DFT results

| compound | symmetry | case | method | calculated bandgap [eV] |
|---|---|---|---|---|
| InGaSeTe | P3m1, no. 156 | nanosheet, 2L | HSE06@PBE | 1.1 |